sigma-5 (210)[001] symmetric tilt grain boundary in fcc Cu with W impurity, 1 solute atom per 0.86 nm²; RPBE (remark: the same calculation in r2SCAN missed its lab check); minimum segregation energy over all sites, relative to a substitutional site in bulk Cu (negative if bound): -0.16 eV